Simulation summary

1. NaLiSe in P4<sub>2</sub>/mmc: PET-MAD-S 1.6 (machine-learned potential) formation energy -1.3 eV per atom
2. Cd<sub>3</sub>Ga<sub>3</sub>Sb<sub>3</sub>Se<sub>2</sub>S in Cm: HISS calculated band gap 1.3 eV
3. W<sub>3</sub>Rh in Immm: PBEsol+DMFT largest lasting moment of a d shell in the paramagnet 0.111 μB, largest instantaneous moment of a d shell 1.286 μB, mass enhancement of the quasiparticles 1.052
4. RuCoNiAl<sub>3</sub> in P4mm, (110) biaxial strain, ε = +1%: rMS-RPBEl density of states within about 0.2 eV of the Fermi level 0.355 states/eV per atom, energy relative to the unstrained cell 2.939 meV/atom, mean in-plane stress, positive in tension 3.858 GPa